[LDA] K2Zn2AsSb (P-6m2): calculated E_gap = 0.00 eV
[r²SCAN] BaAuInGe2 (I-4m2), using the BaAuAgGe2 cell parameters: calculated E_gap = 0.00 eV
[HSE12s] Mg2HgSeTe2 (Cm), using the Cd2HgSeTe2 cell parameters: calculated E_gap = 1.74 eV
[HSE06] Ni6Ge2Si (P-62m), biaxial ε∥ = -1%, (0001) plane: calculated E_gap = 0.00 eV
[HSE06] MgIrPtZn (F-43m): calculated E_gap = 0.00 eV
[PBEsol] MgZnSc4O8 (R3m), on the lattice of MgZnGa4O8: calculated E_gap = 3.82 eV
[r²SCAN] BaCo2Sb2 (I4/mmm): calculated E_gap = 0.00 eV
[HSE12] CsRbTeF4Br2 (I-4m2): calculated E_gap = 3.55 eV
[DD-RSH-CAM+SOC] SnSTe (I212121), -1% uniaxial strain along [100]: calculated E_gap = 2.20 eV
[OFR2] Ti2PdSb3 (P-4m2): calculated E_gap = 0.00 eV
[GW (G₀W₀@HSE06)] Ag2Bi2S3Se (C2): calculated E_gap = 1.22 eV
[rMS-RPBEl] TaAu (P4/mmm), 3 + 3 superlattice: calculated E_gap = 0.00 eV
[TASK] SrAl2Se4 (I422): calculated E_gap = 4.70 eV
[HSE06] Y2SeH4 (R-3m): calculated E_gap = 1.94 eV
[PBEsol+D3(BJ)] cadmium oxide (R3m), under uniaxial strain of -2% in the [0001] direction: calculated E_gap = 0.00 eV [observed: unstrained CdO (Fm-3m): optical gap 2.5 eV (direct)]
[HSE06+D3(BJ)] AuGeSeS2 (C2/m): calculated E_gap = 0.00 eV
[r²SCAN] InGa2AlP3N (Pmm2): calculated E_gap = 0.00 eV
[HSE06] CuSc2O (R3m), +1.5% biaxial strain in the (0001) plane: calculated E_gap = 0.00 eV
[M06-SX] Rb2HgGeSe4 (I-42m), -1.5% biaxial strain in the (100) plane, other dimensions held: calculated E_gap = 2.74 eV
[HSE06] Cu3Sc3SiSe8 (P-4): calculated E_gap = 2.28 eV
[B1WC] TlPS2Se2 (P1), on the lattice of InPS2Se2: calculated E_gap = 2.01 eV
[r²SCAN] Ta5W (P-1): calculated E_gap = 0.00 eV
[r²SCAN0] CdHg2STe2 (P3m1): calculated E_gap = 0.98 eV
[BLYP] InGa6As5Sb2 (Imm2): calculated E_gap = 0.00 eV